ωB97M-V//ωB97X-D3(BJ) run on gaseous WCl5(OEt), name: pentachloro(ethoxo)tungsten (remark: not checked against measurements) finished: first vertical ionization energy = 10.71 eV
PBE0-D3(BJ)//ωB97X-D3(BJ) run on gaseous TeCl3, name: tellurium trichloride (remark: not checked against measurements) finished: first vertical ionization energy = 9.26 eV, adiabatic ionisation energy = 7.85 eV, vertical EA = 2.90 eV, VDE (anion) = 3.80 eV